Simulation summary

LaZnGa$_{3}$ in I4mm, No. 107 by r2SCAN → Zn quadrupolar coupling magnitude 1.09 MHz, max. NQR freq. (Zn) 0.327 MHz
Ga$_{4}$BiSb$_{2}$Te in I-42m, No. 121 by r2SCAN+rVV10 → Bi quadrupolar coupling magnitude 33.2 MHz, max. NQR freq. (Bi) 5.53 MHz, electric field gradient V$_{zz}$ at Sb 1.48 ×10²¹ V/m², EFG asymmetry parameter η at the Sb site 0.00, Sb quadrupolar coupling magnitude 19.4 MHz, max. NQR freq. (Sb) 5.83 MHz